First-principles data

Within RPBE//rev-vdW-DF2, CH₃C adsorbed on Al/Cu-terminated η2-CuAl (001) (b < c < a axis convention) (remark: the same calculation in rev-vdW-DF2 missed its lab check) is found to have a formation energy (reference species: CH₄(g), H₂(g)) of 2.70 eV. Within optB88-vdW//rev-vdW-DF2, CH₃NC(CH)N on the Al/Cu-terminated (101) facet of the θ phase of CuAl₂ (remark: the same calculation in rev-vdW-DF2 missed its lab check) is found to have an E_form (ref. CH₄(g), NH₃(g), H₂(g)) of 2.56 eV. Within HSE06 hybrid DFT, an O interstitial near where Al₂O₃ meets the (0001) face of Al₀.₂₅Ga₀.₇₅N (5.9 Å into the Al0.25Ga0.75N from interface 1, the Ga face, (0001), of Al0.25Ga0.75N against Al2O3, bonded to 1 Al + 3 Ga at charge +2, bonded to 1 Al + 2 Ga at charge -2, Fermi level at the VBM of Al0.25Ga0.75N, against O2 molecules) (remark: one site in one model; its depth differs with its charge; not checked against measurements) is found to have a formation energy, charge state -2 of 7.40 eV. Within r2SCAN+rVV10//rev-vdW-DF2, NH₂* on Rh(100) (remark: the same calculation in rev-vdW-DF2 missed its lab check) is found to have a formation energy (reference species: NH₃(g), H₂(g)) of -0.93 eV. CO-precovered Mo(110) (10.7 CO per nm²) with adsorbed CH₃CHI (simulation cell of 1.12 nm² in the surface plane) was studied in RPBE//rev-vdW-DF2 (remark: the same calculation in rev-vdW-DF2 missed its lab check on clean surfaces; the layer rearranges into a higher form than its reference, and a lower one may exist; an adsorbed state may be short-lived), where its E_form (ref. CH₄(g), HI(g), H₂(g)) equals 4.66 eV. the O interstitial at the SiO₂/Si₀.₇₅Ge₀.₂₅(001) interface (Si₀.₇₅Ge₀.₂₅ strained to Si) (1.2 Å into the Si0.75Ge0.25 from interface 2, bonded to 2 Si at charge 0, Fermi level at the VBM of Si0.75Ge0.25, against O2 molecules) was studied in HISS (remark: one site in one model; not checked against measurements), where its formation energy, charge state 0 equals -3.88 eV. Hf(NH3)Br2 adsorbed on Hf/N-terminated HfN(100) was studied in optB88-vdW//rev-vdW-DF2 (remark: the same calculation in rev-vdW-DF2 missed its lab check), where its E_f (vs. Hf(s), HBr(g), NH₃(g), H₂(g)) equals -5.59 eV. Within optB88-vdW//rev-vdW-DF2, H* on Si-terminated CoSi₂(111) with Co preadsorbed at a coverage of 5.4 nm⁻² (simulation cell of 1.12 nm² in the surface plane) (remark: the same calculation in rev-vdW-DF2 missed its lab check on clean surfaces) is found to have a ΔE_form, H₂(g) reference of -0.18 eV and a change in E_ads with respect to the pristine surface (positive = less strongly bound) of 0.13 eV. PF₃-precovered Ir(111) (2.9 PF₃ per nm²) with adsorbed COOH (simulation cell of 1.03 nm² in the surface plane) was studied in rev-vdW-DF2 (remark: this method missed its lab check on clean surfaces), where its E_form (ref. H₂O(g), CH₄(g), H₂(g)) equals 0.96 eV and its change in E_ads with respect to the pristine surface (positive = less strongly bound) equals -0.06 eV. Ti(CH3C(CH3)O) adsorbed on Si/Ti-terminated C54-TiSi2(131) (axes a < b < c) was studied in rev-vdW-DF2 (remark: this method missed its lab check), where its E_f (vs. Ti(s), CH₄(g), H₂O(g), H₂(g)) equals 0.46 eV. Within HSE06 hybrid DFT, an O vacancy near the interface of nitrided SiO2 on 4H-SiC(11-20) (2.6 Å into the amorphous SiO2 from interface 1, at a site bonded to 2 Si, Fermi level at the VBM of 4H-SiC, against O2 molecules) (remark: one site in one model; its rebonding leaves an atom further out short of a bond; not converged with the cell's size; not checked against measurements) is found to have a formation energy, charge state +2 of 5.69 eV. CH₃CHOH on the DMBD-covered Ru(0001) surface (1.3 DMBD nm⁻²) (1.59 nm² cell, dmbd: 2,3-dimethylbutadiene) was studied in r2SCAN+rVV10//rev-vdW-DF2 (remark: the same calculation in rev-vdW-DF2 missed its lab check on clean surfaces), where its E_form (ref. CH₄(g), H₂O(g), H₂(g)) equals 1.38 eV. Within HISS, interstitial H atom in the vicinity of the a-La₂O₃/a-HfO₂ interface (site in a-La₂O₃ at 1.2 Å from interface no. 1, bound to 1 O in the +1 state and to 3 La in the -1 state, Fermi energy at the a-La₂O₃ valence band edge, vs. H₂ molecules) (remark: one site in one model; includes a wider rearrangement of the stack; not checked against measurements) is found to have a formation energy, charge state +1 of -3.83 eV. Within optB88-vdW//rev-vdW-DF2, CH₂C(CH)O adsorbed on RuAl(110) exposing both Al and Ru atoms (remark: the same calculation in rev-vdW-DF2 missed its lab check) is found to have an E_form (ref. CH₄(g), H₂O(g), H₂(g)) of 2.57 eV. Within optB88-vdW//rev-vdW-DF2, CO-precovered (3.0 nm⁻²), Si-terminated Mo₃Si(110) with adsorbed SiH₃ (simulation cell of 1.35 nm² in the surface plane) (remark: the same calculation in rev-vdW-DF2 missed its lab check on clean surfaces) is found to have a formation energy (reference species: SiH₄(g), H₂(g)) of -0.97 eV and a change in E_ads with respect to the pristine surface (positive = less strongly bound) of 0.01 eV. an oxygen vacancy near the a-SiO₂/β-Ga₂O₃(2̄01) interface (1.2 Å into the β-Ga2O3 from interface 2, at a site bonded to 3 Ga + 1 Si, Fermi level at the VBM of β-Ga2O3, against O2 molecules) was studied in HISS (remark: one site in one model; not checked against measurements), where its formation energy, charge state +1 equals 2.74 eV and its formation energy, charge state 0 equals 6.32 eV. Within rev-vdW-DF2, Ni(CH3C(O)CHC(CH2)O)(acac) adsorbed on Al-terminated NiAl(100) (acac: acetylacetonate) (remark: this method missed its lab check; some starts fell apart, so it may be short-lived) is found to have an E_f (vs. Ni(s), CH₄(g), H₂O(g), H₂(g)) of 4.48 eV. a Si vacancy near the interface of Si3N4 on Si(111) (1.7 Å into the Si from interface 1, at a site bonded to 4 Si, Fermi level at the VBM of Si, against Si) was studied in HSE06 hybrid DFT (remark: one site in one model; the defect moves or rebonds away from this site; not checked against measurements), where its formation energy, charge state +2 equals 2.55 eV, its formation energy, charge state +1 equals 2.68 eV and its formation energy, charge state 0 equals 2.07 eV. Within HISS, an O interstitial near where Al₂SiO₅ meets the (0001) face of GaN (1.3 Å into the GaN from interface 2, the N face, (000-1), of GaN against Al2SiO5, bonded to 4 Ga at charge +2, bonded to 3 Ga at charge -2, Fermi level at the VBM of GaN, against O2 molecules) (remark: one site in one model; not checked against measurements) is found to have a formation energy, charge state +1 of -1.10 eV and a formation energy, charge state 0 of 0.40 eV. CH₃-precovered (7.8 nm⁻²), Si-terminated NbSi₂(101̄2) with adsorbed SiH₃SiHSiH₃ (simulation cell of 1.53 nm² in the surface plane) was studied in rev-vdW-DF2 (remark: this method missed its lab check on clean surfaces; the surface itself rearranges; the layer rearranges into a higher form than its reference, and a lower one may exist; an adsorbed state may be short-lived; may include a further rebuilding of the surface), where its formation energy (reference species: SiH₄(g), H₂(g)) equals 0.76 eV and its change in E_ads with respect to the pristine surface (positive = less strongly bound) equals 2.40 eV. Ge on Hf's site near the interface of monoclinic HfO2(001) on amorphous SiO2 (0.5 Å into the monoclinic HfO2 from interface 2, at a site bonded to 7 O, Fermi level at the VBM of monoclinic HfO2, against Ge and hcp Hf) was studied in HISS (remark: one site in one model; a hybrid's energy for a metal is a doubtful reference; not checked against measurements), where its formation energy, charge state +2 equals 2.93 eV, its formation energy, charge state 0 equals 6.40 eV, its formation energy, charge state -1 equals 11.73 eV and its formation energy, charge state -2 equals 16.16 eV. Within optB88-vdW//rev-vdW-DF2, SiHI2 adsorbed on Si-terminated PtSi(011) (axes b < a < c) precovered with 15.8 Si per nm² (1.58 nm² cell) (remark: the same calculation in rev-vdW-DF2 missed its lab check on clean surfaces; the surface itself rearranges; the search may have missed a lower arrangement of the layer) is found to have an E_form (ref. HI(g), SiH₄(g), H₂(g)) of -2.77 eV and a change in E_ads with respect to the pristine surface (positive = less strongly bound) of -0.05 eV. Cl on O's site in amorphous Ga-Zn oxide (Ga:Zn = 5:1) (at an O site originally bonded to Ga at 1.85 Å, Ga at 1.85 Å, Ga at 1.89 Å, Fermi level at the conduction band minimum, against ½Cl2 and ½O2) was studied in HSE06 (relaxed in HSE06) (remark: a learned potential made the glass; not checked against measurements; one site in one model; the ion has left its site, so it's more like an interstitial near a neutral vacancy), where its formation energy of the defect in the -1 charge state equals 3.14 eV. Within RPBE//rev-vdW-DF2, adsorbed ZrF₂ on the Al-terminated ZrAl₃(110) slab in the D0₂₃ structure (remark: the same calculation in rev-vdW-DF2 missed its lab check) is found to have a formation energy (reference species: Zr(s), HF(g), H₂(g)) of -3.85 eV.